Crystal  Case  Theory  Remark  Result
V_O near the a-La2O3/a-SiO2 interface  4.9 Å from interface 2 in a-La2O3, coordinated by 4 La  HSE06  one site in one model; the glass itself may hold the carrier; this method missed its lab check  vertical transition level relative to the a-La2O3 valence band maximum, q = +1 → 0 4.85 eV; relaxation energy after the vertical transition from charge +1 to 0 0.63 eV; vertical transition level relative to the a-La2O3 valence band maximum, q = 0 → +1 3.49 eV; relaxation energy after the vertical transition from charge 0 to +1 0.74 eV; total mass-weighted displacement, +1/0 4.6 amu^½ Å
an O vacancy near the interface of amorphous La2O3 on amorphous HfO2  4.1 Å into the amorphous HfO2 from interface 2, at a site bonded to 3 Hf  HSE06  one site in one model; a metastable level; the glass itself may hold the carrier; this method missed its lab check; includes rebonding  vertical transition level relative to the a-La2O3 valence band maximum, q = -1 → -2 4.92 eV; relaxation energy after the vertical transition from charge -1 to -2 0.75 eV; vertical transition level relative to the a-La2O3 valence band maximum, q = -2 → -1 3.31 eV; relaxation energy after the vertical transition from charge -2 to -1 0.86 eV; total mass-weighted displacement, -1/-2 8.7 amu^½ Å